Simulation summary

Formula; Symmetry; System; Method; Remark; Result
HfGe2O6; P4_2/mnm; temperature: 300, grain: 20; Boltzmann equation in PET-MAD, on a structure that the potential relaxed and DFT didn't; -; "average lattice thermal conductivity at 300 K from the Boltzmann transport equation with a machine-learned potential 13.05 W/m-K; κph at 300 K along the most thermally conductive direction, from the BTE using a machine learning potential (MLP) 14.97 W/m-K; MLIP-BTE phonon thermal conductivity at 300 K, minimised over all directions 12.10 W/m-K; max-to-min anisotropy ratio of the phonon thermal conductivity at 300 K from BTE calculations with a machine-learned force field 1.24; isotopically pure mean κL at 300 K (MLIP, BTE) 13.23 W/m-K; average phonon broadening relative to mode frequency at 300 K from the BTE with a machine-learning force field 1.49 %"
LaSnBi; Cmcm; (151) slab; r2SCAN meta-GGA; -; workfunction 3.65 eV
CaLaAg2O4; P4/mmm; -; r2SCAN meta-GGA; -; "reflectance difference between polarizations at 633 nm 10 points; CIELAB a* − b* 23"
HfV3O8; Pc; -; r2SCAN+U; the magnetic order is undecided; "site magnetic moment (max.) 0.79 μ_B; magnetisation μ0M 0.09 T; energetic preference for ferromagnetism over the lowest-lying alternative ordering -4 meV per magnetic atom"